DFT-HSE06 predicts that an O atom (bonded to 1 H at 0.99 Å and 2 In at 2.26 to 2.30 Å; bonded to the added H; 4.5 Å into the bixbyite In2O3 from the interface) at Mg on In's site with added H (charge 0; 3.8 Å into the bixbyite In2O3 from the interface) in a stack of amorphous Al2O3 on bixbyite In2O3(001) (remark: one small model of the interface) has a ground-state intrinsic atomic orbital charge q_IAO of O of -0.84 e.